Computed values

When the reaction Rh(C2H4)2(acac)* → Rh(C2H4)2* + acac* on Rh(111) precovered with 5.7 NH per nm² (1.57 nm² cell, acac: acetylacetonate) is calculated with optB88-vdW//rev-vdW-DF2 (remark: the same calculation in rev-vdW-DF2 missed its lab check on clean surfaces' barriers; the barrier may be far too high, as the path may not begin at the reactant's lowest pose; any barrier to entering the layer is left out), the transition-state energy relative to the gas-phase reactant is -0.25 eV.
When the surface reaction SiHCl₃(ad) → SiCl₃(ad) + H(ad) on the Si termination of C54-TiSi₂(111) in the presence of 8.8 preadsorbed Br atoms per nm² (lateral cell area: 1.36 nm²) is calculated with rev-vdW-DF2 (remark: this method missed its lab check on clean surfaces' barriers; the layer has a lower arrangement that the search missed; the surface itself rearranges; the search may have missed a lower arrangement of the layer; may include a further rebuilding of the surface; the layer is metastable), the transition-state energy relative to the gas-phase reactant is 1.23 eV.